F3 Fe1 In1 (I4/mcm, #140) by r²SCAN+U shifted to the HSE06 gap → refractive index at 589 nm (across c) 2.00, refractive index at 589 nm (along c) 1.98
BaNi(PO4)2 (P-3) by r²SCAN+U shifted to the HSE06 gap → refractive index at 589 nm (across c) 2.46, refractive index at 589 nm (along c) 2.57